First-principles data

At the DFT (r2SCAN) level, a hexagonal Au$_2$Sb(11$\bar{2}$0) slab (P6$_3$/mmc, #194) (6.2 Å film) shows a surface energy σ of 0.76 J m-2.
According to BEEF-vdW, hexagonal Ti$_2$TaB$_6$ (P6/mmm, #191) has an electronic DOS in a window of about ±0.4 eV centered on the Fermi energy of 0.228 states/eV per atom.